Calculated properties

Task: estimate the vdW-DF2 result for Cu-site Pd (Pd_Cu) in orthorhombic Cu2O3 (Fdd2) (1 in 12).
Answer: calculated HOMO-LUMO gap 0.000 eV